{"compound": "Tl₂CaF₄", "space_group": "No. 55", "method": "HSE06", "calculated E_g^dir [eV]": 3.30}
{"compound": "CsRb3Se2", "space_group": "P-4m2", "method": "r2SCAN", "ρ [g/cc]": 3.35, "energy relative to competing phases [meV atom⁻¹]": 6, "cohesive energy (E_coh) [eV per atom]": 2.59}